## intermediate, oxidation of Si-Si in Si(SiH$_{3}$)(OH)$_{2}$-SiH$_{3}$ by H$_{2}$O$_{2}$ (aq), cluster model of Si, 4 further explicit waters, etchant at 1 mol/L, multistep oxidation; at this point: adduct
ωB97M-V/SMD//B3LYP-D4 results
bond order (Wiberg) of the Si–Si linkage to the departing fragment: 0.88
charge of the central Si in Knizia's intrinsic atomic orbital scheme: 1.08 e
IAO partial charge of the leaving silicon atom: 0.29 e